Computed values

r2SCAN meta-GGA gives P2TeO7 (P-1) a calculated energy gap of 4.56 eV.
r2SCAN meta-GGA predicts that ZnV2S4 (Ima2) has an rms displacement of S along the a axis at 298 K of 0.079 Å, a u_rms(S) along b at 298 K of 0.080 Å and an rms vibrational amplitude of sulfur in the c direction at 298 K of 0.079 Å.
HSE06 + spin-orbit coupling gives conduction-band electrons in BaMg2(PO4)2 (R-3) a Seebeck coefficient at 300 K and a carrier concentration of 1e+18 cm⁻³ of -386 μV/K, a Seebeck coefficient at 300 K and a carrier concentration of 1e+19 cm⁻³ of -197 μV/K and a Seebeck coefficient at 300 K and a carrier concentration of 1e+20 cm⁻³ of -60 μV/K.
HSE06 + spin-orbit coupling predicts that free holes in BaSrNF (R3m) (remark: The holes are so heavy that they may hop rather than move in bands, which the calculation assumes) has a Seebeck coefficient at 300 K and a carrier concentration of 1e+18 cm⁻³ of 846 μV/K, a Seebeck coefficient at 300 K and a carrier concentration of 1e+19 cm⁻³ of 648 μV/K, a Seebeck coefficient at 300 K and a carrier concentration of 1e+20 cm⁻³ of 449 μV/K and a Seebeck coefficient at 300 K and a carrier concentration of 1e+21 cm⁻³ of 249 μV/K.